crystal	system	theory	remark	reaction barrier measured from the adsorbed reactant [eV]	E_a,rev (from separately adsorbed products) [eV]
N2H4* decomposition to 2 NH2* on the (111) surface of rhodium already carrying 1.3 cyclopentadienyl (Cp) groups per square nanometer	supercell area of 1.57 nm²	optB88-vdW//rev-vdW-DF2	the same calculation in rev-vdW-DF2 missed its lab check on clean surfaces' barriers	0.27	1.70